Computed values

## Cs2Cu3ZrF12 [R-3m]
r2SCAN and HSE06 results
maximum polar-mode LO frequency ωLO: 603 cm⁻¹